vdW-DF-cx predicts that LaAu5 (F-43m) has a N(E) within ~0.2 eV of EF of 0.508 states/eV per atom.
TASK gives Sc4Te3Se (Cmmm) (-2.4% uniaxial strain along [100]) a N(E) within ~0.2 eV of EF of 0.571 states/eV per atom.
HSE gives ZrIrAs (P4/nmm) a N(E) within ~0.2 eV of EF of 0.337 states/eV per atom.
r²SCAN predicts that Au4Ag2Cd3 (C2/m) has a N(E) within ~0.2 eV of EF of 0.300 states/eV per atom.
r²SCAN gives Y4Zn4AlPb (P4/m) ((100) plane strained biaxially by -2.4%) a N(E) within ~0.2 eV of EF of 0.559 states/eV per atom, a strain energy Es of 12.31 meV atom⁻¹ and an average in-plane stress (σxx + σyy)/2 (tensile > 0) of -3.712 GPa.
mBEEF gives Co3Pd (P-6m2) a N(E) within ~0.2 eV of EF of 0.726 states/eV per atom, a mean Fermi speed of 3.868 10⁵ m/s, an electron spin polarization in an energy window around EF of -61.54 % and a largest on-site spin moment of 1.886 μ_B.
optB88-vdW predicts that MoB (I41/amd) (-1.5% uniaxial strain along [001]) has a N(E) within ~0.2 eV of EF of 0.334 states/eV per atom.
HSE gives VCo4Si5 (P3m1) a N(E) within ~0.2 eV of EF of 0.297 states/eV per atom.
r²SCAN predicts that VFe3 (Pm-3n) (remark: doubtful) has a N(E) within ~0.2 eV of EF of 0.718 states/eV per atom, an electron spin polarization in an energy window around EF of -7.18 %, a G_VRH of 78.69 GPa, a Young's modulus E in the Hill approximation of 201.4 GPa, an elastic stiffness c11 of 348.2 GPa and an elastic stiffness c12 of 54.17 GPa.
HSE predicts that Pd2Ni3GeSi3 (Amm2) (shear strain of +3.6% between the [010] and [100] directions) has a N(E) within ~0.2 eV of EF of 0.225 states/eV per atom.
r²SCAN predicts that Mg3LaZr2 (P4/mmm) (remark: doubtful) has a N(E) within ~0.2 eV of EF of 1.012 states/eV per atom.
GGA-PBEsol gives W8Pt (I4/mmm) (at 8 GPa) a N(E) within ~0.2 eV of EF of 0.800 states/eV per atom.